Within RPBE//rev-vdW-DF2, O-precovered Rh(111) (9.9 O per nm²) with adsorbed Rh(CO)2 (supercell area of 1.01 nm²) (remark: the same calculation in rev-vdW-DF2 missed its lab check on clean surfaces; a ligand is bound by another atom than usual; the search may have missed a lower arrangement of the layer) is found to have an E_ads − E_ads(clean surface), positive if weaker of 0.68 eV.

CH2CH2OH on Ru(0001) in the presence of preadsorbed acac (2.5 ligands/nm²) (1.59 nm² cell, acac: acetylacetonate) was studied in r²SCAN+rVV10//rev-vdW-DF2 (remark: the same calculation in rev-vdW-DF2 missed its lab check on clean surfaces; the clean surface's cell may differ in width), where its E_ads − E_ads(clean surface), positive if weaker equals 0.63 eV.